Computed values

amorphous HfO2 on single-layer WSe2, Hf atom (bonded to 6 O at 1.97 to 2.29 Å; 3.3 Å from the defect's centre; 3.2 Å into the amorphous HfO2 from the interface) at an O vacancy with added F (charge +1; 0.5 Å into the amorphous HfO2 from the interface) in a stack
functional: r2SCAN ΔSCF on HSE06+D3(BJ) geometries
remark: atoms' shifts narrowly missed their lab check; one small model of the interface; includes a wider rearrangement of the stack; atoms move off their sites; the frozen core made Hf's shifts 21% too large in test molecules
core-level Hf 4f binding-energy shift (relative to the mean line inside the amorphous HfO2 without the defect): -0.21 eV

monoclinic-phase HfO2(010) capacitor with Mo(110) electrodes and 5.6 excess O atoms per nm², Hf atom (bonded to 6 O at 2.05 to 2.26 Å and 1 N at 2.09 Å; bonded to the added N; 3.2 Å into the monoclinic HfO2(010) from the electrode's outer plane) at N on O's site (1.7 Å into the monoclinic HfO2(010) from the electrode's outer plane) in a stack
functional: PBEsol ΔSCF on r2SCAN geometries
remark: atoms' shifts narrowly missed their lab check; one small model of the interface; the frozen core made Hf's shifts 21% too large in test molecules
core-level Hf 4f binding-energy shift (relative to the same atom without the defect): -0.32 eV
initial-state part of the Hf 4f shift (relative to the same atom without the defect): -0.20 eV
final-state (screening) part of the Hf 4f shift (relative to the same atom without the defect): -0.12 eV

amorphous Hf0.5Zr0.5O2 on an amorphous SiO2 substrate, Hf atom (bonded to 6 O at 1.99 to 2.15 Å; 3.7 Å from the defect's centre; 3.3 Å into the amorphous Hf0.5Zr0.5O2 from the interface) at interstitial H (charge +1; 4.6 Å into the amorphous Hf0.5Zr0.5O2 from the interface) in a stack
functional: PBEsol ΔSCF on HSE06 geometries
remark: atoms' shifts narrowly missed their lab check; one small model of the interface; the frozen core made Hf's shifts 21% too large in test molecules
core-level Hf 4f binding-energy shift (relative to the mean line inside the amorphous Hf0.5Zr0.5O2 without the defect): -0.06 eV
initial-state part of the Hf 4f shift (relative to the mean line inside the amorphous Hf0.5Zr0.5O2 without the defect): -0.15 eV
final-state (screening) part of the Hf 4f shift (relative to the mean line inside the amorphous Hf0.5Zr0.5O2 without the defect): 0.09 eV

baddeleyite (zirconium dioxide), Ca(Zr)–Hf(Zr) center, charge -2, atom: Hf with 7 O at 2.07 to 2.23 Å, part of the defect
functional: r2SCAN ΔSCF
remark: such values missed their lab check, which had only other elements; the frozen core may make Hf's shifts 10 to 20% too large
core-level Hf 4f binding-energy shift (relative to Hf on Zr's site at charge 0): -0.34 eV
initial-state part of the Hf 4f shift (relative to Hf on Zr's site at charge 0): -0.33 eV
final-state (screening) part of the Hf 4f shift (relative to Hf on Zr's site at charge 0): -0.01 eV

amorphous HfO2 on amorphous InGaZn4O7, Hf atom (bonded to 7 O at 1.96 to 2.43 Å; 1.9 Å from the defect's centre; 4.8 Å into the amorphous HfO2 from the interface) at an O vacancy (charge +2; 3.7 Å into the amorphous HfO2 from the interface) in a stack
functional: PBEsol ΔSCF on HSE06 geometries
remark: atoms' shifts narrowly missed their lab check; one small model of the interface; includes a wider rearrangement of the stack; atoms move off their sites; the defect has rebonded away from its first site; the frozen core made Hf's shifts 21% too large in test molecules
core-level Hf 4f binding-energy shift (relative to the same atom without the defect): 0.41 eV
initial-state part of the Hf 4f shift (relative to the same atom without the defect): 0.41 eV
final-state (screening) part of the Hf 4f shift (relative to the same atom without the defect): 0.00 eV

amorphous HfO2 on single-layer WS2, Hf atom (bonded to 5 O at 1.93 to 2.12 Å; 2.5 Å from the defect's centre; 2.0 Å into the amorphous HfO2 from the interface) at an O vacancy (charge +2; 2.1 Å into the amorphous HfO2 from the interface) in a stack
functional: PBEsol ΔSCF on HSE06+D3(BJ) geometries
remark: atoms' shifts narrowly missed their lab check; one small model of the interface; includes a wider rearrangement of the stack; the frozen core made Hf's shifts 21% too large in test molecules
core-level Hf 4f binding-energy shift (relative to the same atom without the defect): 0.43 eV
initial-state part of the Hf 4f shift (relative to the same atom without the defect): 0.37 eV
final-state (screening) part of the Hf 4f shift (relative to the same atom without the defect): 0.06 eV

Si(001)/nitrided SiO2/HfO2 stack, Hf atom (bonded to 5 O at 1.94 to 2.21 Å; 3.8 Å into the amorphous HfO2 from the SiO2/HfO2 interface nearest the channel's upper face) in a stack
functional: PBEsol ΔSCF on HSE06 geometries
remark: atoms' shifts narrowly missed their lab check; one small model of the interface; a final state kept from drawing electrons into an empty level; the frozen core made Hf's shifts 21% too large in test molecules
core-level Hf 4f binding-energy shift (relative to the mean line inside the amorphous HfO2): -0.28 eV
initial-state part of the Hf 4f shift (relative to the mean line inside the amorphous HfO2): -0.35 eV
final-state (screening) part of the Hf 4f shift (relative to the mean line inside the amorphous HfO2): 0.07 eV

hafnon (hafnium orthosilicate), Y(Hf)–Va(O) center, charge +1, atom: Hf with 7 O at 2.05 to 2.38 Å, 2.4 Å from the defect
functional: HSE06 ΔSCF on r2SCAN geometries
remark: such values missed their lab check, which had only other elements; the frozen core may make Hf's shifts 10 to 20% too large
core-level Hf 4f binding-energy shift (relative to the perfect crystal): 0.55 eV

stack of HfO2 (monoclinic, (010) orientation) between TiN(001) electrodes with its oxygen content raised by 7.5 atoms/nm², Hf atom (bonded to 6 O at 2.02 to 2.19 Å; 2.0 Å from the defect's centre; 3.4 Å into the monoclinic HfO2(010) from the electrode's outer plane) at an O vacancy (4.1 Å into the monoclinic HfO2(010) from the electrode's outer plane) in a stack
functional: r2SCAN ΔSCF
remark: atoms' shifts narrowly missed their lab check; one small model of the interface; includes a wider rearrangement of the stack; atoms move off their sites; the defect has rebonded away from its first site; a lower structure may be missing; the shift's zero is unsure by a few tenths of an eV; the frozen core made Hf's shifts 21% too large in test molecules
core-level Hf 4f binding-energy shift (relative to the mean line 3 to 5.5 Å from the metal in the monoclinic HfO2(010) without the defect): 0.21 eV

monoclinic hafnia, In(Hf)–S(O) center, charge +3, on the O site with 4 Hf at 2.14 to 2.25 Å, atom: Hf with 6 O at 1.97 to 2.34 Å and 1 S at 2.67 Å, 2.4 Å from the defect
functional: r2SCAN ΔSCF
remark: such values missed their lab check, which had only other elements; the frozen core may make Hf's shifts 10 to 20% too large
core-level Hf 4f binding-energy shift (relative to the perfect crystal): 0.39 eV
initial-state part of the Hf 4f shift (relative to the perfect crystal): 0.48 eV
final-state (screening) part of the Hf 4f shift (relative to the perfect crystal): -0.09 eV

Si(001) with an overlayer of HfO2, Hf atom (bonded to 5 O at 1.99 to 2.08 Å and 1 Cl at 2.73 Å; bonded to the added Cl; 2.5 Å into the amorphous HfO2 from the interface) at a Si dangling bond (backed by three Si) with added Cl (charge 0; at the interface) in a stack
functional: PBEsol ΔSCF on HSE06 geometries
remark: atoms' shifts narrowly missed their lab check; one small model of the interface; without the defect, a final state kept from drawing electrons into an empty level; a final state kept from drawing electrons into an empty level; the frozen core made Hf's shifts 21% too large in test molecules
core-level Hf 4f binding-energy shift (relative to the same atom without the defect): -0.18 eV
initial-state part of the Hf 4f shift (relative to the same atom without the defect): -0.23 eV
final-state (screening) part of the Hf 4f shift (relative to the same atom without the defect): 0.05 eV

amorphous HfO2 on amorphous In3GaZn2O8, Hf atom (bonded to 6 O at 2.02 to 2.47 Å and 1 H at 2.33 Å; bonded to the added H; 4.5 Å into the amorphous HfO2 from the interface) at interstitial H (charge +1; 5.6 Å into the amorphous HfO2 from the interface) in a stack
functional: PBEsol ΔSCF on HSE06 geometries
remark: atoms' shifts narrowly missed their lab check; one small model of the interface; the frozen core made Hf's shifts 21% too large in test molecules
core-level Hf 4f binding-energy shift (relative to the same atom without the defect): 0.43 eV
initial-state part of the Hf 4f shift (relative to the same atom without the defect): 0.44 eV
final-state (screening) part of the Hf 4f shift (relative to the same atom without the defect): -0.01 eV

HZO (Pc, No. 7), Ta(Hf)–H(i) center, polar orthorhombic phase, Hf and Zr in alternate (001) planes, charge -2, atom: Hf with 7 O at 2.07 to 2.33 Å and 1 H at 2.11 Å, 2.1 Å from the defect
functional: HSE06 ΔSCF on r2SCAN geometries
remark: such values missed their lab check, which had only other elements; the frozen core may make Hf's shifts 10 to 20% too large
core-level Hf 4f binding-energy shift (relative to the perfect crystal): -0.69 eV

amorphous HfO2 on an amorphous Al2O3 substrate, Hf atom (bonded to 6 O at 2.07 to 2.26 Å and 1 Al at 3.10 Å; 2.1 Å from the defect's centre; 1.4 Å into the amorphous HfO2 from the interface) at an O vacancy (charge 0; 0.1 Å into the amorphous Al2O3 from the interface) in a stack
functional: r2SCAN ΔSCF on HSE06 geometries
remark: atoms' shifts narrowly missed their lab check; one small model of the interface; a lower structure may be missing; the frozen core made Hf's shifts 21% too large in test molecules
core-level Hf 4f binding-energy shift (relative to the same atom without the defect): -0.44 eV

amorphous HfO2 on an amorphous InGa3Zn2O8 substrate, Hf atom (bonded to 1 F at 1.95 Å and 5 O at 1.98 to 2.40 Å; bonded to the added F; 0.6 Å into the amorphous HfO2 from the interface) at an O vacancy with added 2 F (charge 0; 1.4 Å into the amorphous InGa3Zn2O8 from the interface) in a stack
functional: PBEsol ΔSCF on HSE06 geometries
remark: atoms' shifts narrowly missed their lab check; one small model of the interface; includes a wider rearrangement of the stack; the frozen core made Hf's shifts 21% too large in test molecules
core-level Hf 4f binding-energy shift (relative to the mean line inside the amorphous HfO2 without the defect): 0.24 eV
initial-state part of the Hf 4f shift (relative to the mean line inside the amorphous HfO2 without the defect): 0.11 eV
final-state (screening) part of the Hf 4f shift (relative to the mean line inside the amorphous HfO2 without the defect): 0.13 eV

amorphous HfO2 on monolayer MoS2, Hf atom (bonded to 5 O at 1.97 to 2.25 Å and 1 F at 2.07 Å; bonded to the added F; 2.2 Å into the amorphous HfO2 from the interface) at an O vacancy with added F (charge +1; 1.0 Å into the amorphous HfO2 from the interface) in a stack
functional: PBEsol ΔSCF on HSE06+D3(BJ) geometries
remark: atoms' shifts narrowly missed their lab check; one small model of the interface; the frozen core made Hf's shifts 21% too large in test molecules
core-level Hf 4f binding-energy shift (relative to the mean line inside the amorphous HfO2 without the defect): 0.53 eV
initial-state part of the Hf 4f shift (relative to the mean line inside the amorphous HfO2 without the defect): 0.50 eV
final-state (screening) part of the Hf 4f shift (relative to the mean line inside the amorphous HfO2 without the defect): 0.03 eV

cubic yttria, Hf(Y)–H(i) center, charge 0, on the Y site with 6 O at 2.28 Å, atom: Hf with 6 O at 2.06 to 2.14 Å, part of the defect
functional: HSE06 ΔSCF on r2SCAN geometries
remark: such values missed their lab check, which had only other elements; the frozen core may make Hf's shifts 10 to 20% too large
core-level Hf 4f binding-energy shift (relative to Hf on Y's site at charge +1): -0.30 eV

W(001)/Hf0.5Zr0.5O2 (orthorhombic)/W(001) + 6.0 O/nm², Hf atom (bonded to 6 O at 2.01 to 2.20 Å and 1 H at 2.30 Å; bonded to the added H; 3.0 Å into the orthorhombic Hf0.5Zr0.5O2 from the electrode's outer plane that the polarization points away from) at interstitial H (0.9 Å outside the electrode's outer plane that the polarization points away from) in a stack
functional: LAK ΔSCF on r2SCAN geometries
remark: atoms' shifts narrowly missed their lab check; one small model of the interface; the stack has a lower, rebuilt form; the frozen core made Hf's shifts 21% too large in test molecules
core-level Hf 4f binding-energy shift (relative to the same atom without the defect): -0.02 eV